{"compound": "Zr3GeO8", "space_group": "Cm", "method": "mBJ", "theoretical band gap [eV]": 4.71}
{"compound": "ordered Sn₀.₅Ge₀.₅O₂", "space_group": "I-4m2", "method": "rigid-ion Morse (force field)", "remark": "without LO-TO splitting", "top optical phonon [cm-1]": 838}
{"compound": "ZrSn₂S₆", "space_group": "C2/m", "system": "(001) in-plane biaxial strain of -0.75%", "method": "r2SCAN+D3(BJ)", "longest distance from S to its first shell of neighbours [Å]": 2.598, "strain normal to the (001) plane [%]": 0.514}
{"compound": "NbTi₃Si₃Ge", "space_group": "Pm", "system": "uniaxial [100] strain of +1%", "method": "DFT (PBEsol)", "density of states within about 0.2 eV of the Fermi level [states/eV per atom]": 0.591, "energy relative to the unstrained cell [meV/atom]": 0.609, "uniaxial stress, positive in tension [GPa]": 1.230}
{"compound": "LiAg₃Ir₂O₆", "space_group": "C2/m", "system": "ε = -3% along [010], all other strain components zero", "method": "r2SCAN meta-GGA", "theoretical band gap [eV]": 0.00}
{"compound": "NiGe₂", "space_group": "Cmce", "system": "(001) in-plane biaxial strain of -1%", "method": "r2SCAN meta-GGA", "density of states within about 0.4 eV of the Fermi level [states/eV per atom]": 0.346, "mean in-plane stress, positive in tension [GPa]": -2.433}
{"compound": "Ge₂BiSbTe₅", "space_group": "P1", "system": "ordered P1 structure with 33% unlike-atom pairs", "method": "DFT (PBE)", "remark": "doubtful: the gap is so narrow that the bands may be crossed or inverted", "theoretical band gap [eV]": 0.11}
{"compound": "1T-NbSe₂", "system": "(0001) in-plane biaxial strain of -1.5%, no out-of-plane cell relaxation", "method": "r2SCAN+rVV10", "density of states within about 0.2 eV of the Fermi level [states/eV per atom]": 0.543, "mean Fermi velocity [10⁵ m/s]": 5.039, "energy relative to the unstrained cell [meV/atom]": 5.482, "mean in-plane stress, positive in tension [GPa]": -2.534}